Computed values

[HSE06 hybrid DFT] CoRuSc4 (100) (space group I422, no. 97), t_film = 9.4 Å (remark: doubtful: it includes the strain energy of another functional's geometry): surface energy = 1.12 J/m2
[r²SCAN+D4] Ga3P2As (010) (space group Cc, no. 9), t_film = 5.8 Å: surface energy = 1.01 J/m2
[DFT-LDA] In2Mg4N (110) (space group I41/amd, no. 141), t_film = 4.6 Å (remark: doubtful: it includes the strain energy of another functional's geometry): surface energy = 1.01 J/m2
[HISS] Mg5SrP4 (11-20) (space group P-3m1, no. 164), t_film = 8.4 Å (remark: doubtful: it includes the strain energy of another functional's geometry): surface energy = 0.92 J/m2